{"formula": "Sr₂ZnAsP", "sg": "Cmc2₁", "case": "(100) slab, Sr₂ZnAsP termination above Sr₂ZnAsP", "xc": "r2SCAN+rVV10", "depth of empty surface states below the conduction band minimum [eV]": 0.10, "isotropic part of the surface stress tensor (positive for tension) [N/m]": 0.0}
{"formula": "LiCa₂C₃H", "sg": "P4/mbm", "case": "(100) slab, Ca termination above C", "xc": "r2SCAN", "depth of empty surface states below the conduction band minimum [eV]": 0.65, "isotropic part of the surface stress tensor (positive for tension) [N/m]": 0.7}
{"formula": "ordered Ga₀.₅Al₀.₅P", "sg": "R3m", "case": "(11-20) slab, GaAlP₂ termination above GaAlP₂", "xc": "r2SCAN", "depth of empty surface states below the conduction band minimum [eV]": 0.42, "isotropic part of the surface stress tensor (positive for tension) [N/m]": 0.6}
{"formula": "sulvanite copper niobium sulfide", "case": "(110) slab, half a layer of Cu₂S₂ termination above CuNbS₂", "xc": "r2SCAN", "depth of empty surface states below the conduction band minimum [eV]": 0.20, "isotropic part of the surface stress tensor (positive for tension) [N/m]": 0.1}